DFT results

With DFT (LDA), we obtain for WNiCu2 (space group P4mm) a density of states within about 0.2 eV of the Fermi energy of 0.588 states/eV per atom and an average Fermi velocity of 4.310 10⁵ m/s.
Calculations on hexagonal Pd6Ge2Si (space group P-6) with DFT (r2SCAN) yield a density of states within about 0.2 eV of the Fermi energy of 0.203 states/eV per atom.
Calculations on MgTiCuZn (space group F-43m) with vdW-DF3-opt1 yield a density of states within about 0.2 eV of the Fermi energy of 0.514 states/eV per atom and an average Fermi velocity of 4.375 10⁵ m/s.
Calculations on tetragonal ScSbSe (space group I4/mmm) with DFT (LDA) yield a density of states within about 0.2 eV of the Fermi energy of 0.081 states/eV per atom.
Calculations on orthorhombic Mg2CdNi3Zn2 (space group Immm) with rev-vdW-DF2 yield a density of states within about 0.2 eV of the Fermi energy of 0.343 states/eV per atom.
Calculations on orthorhombic Ti3InN (space group Cmmm) with DFT (LDA) yield a density of states within about 0.2 eV of the Fermi energy of 0.707 states/eV per atom.
With WC, we obtain for Zr2Ti2PbSb (space group I4mm) a density of states within about 0.2 eV of the Fermi energy of 0.882 states/eV per atom.
With DFT (r2SCAN), we obtain for orthorhombic InB3PSb3 (space group Pmm2) a density of states within about 0.2 eV of the Fermi energy of 0.234 states/eV per atom.